Simulation summary

| Compound | Space group | Method | Formation energy [eV/atom] |
|---|---|---|---|
| Ti4Nb2C3N3 | Pm | PET-OMAD-S (machine-learned potential) | -1.29 |